Se on C's site in 4H-SiC [P63mc] (4H polytype, hexagonal (h) C site, neutral, averaged over directions) was studied in HSE06 (partly with r2SCAN force constants) + T-matrix and Boltzmann transport (remark: the same calculation in r2SCAN missed its lab check; from a small supercell, whose images affect the defect strongly), where its critical defect concentration for a 10% drop in κ_L at 300 K equals 1.9e+18 cm^-3 and its critical defect concentration for a 50% drop in κ_L at 300 K equals 4.1e+19 cm^-3.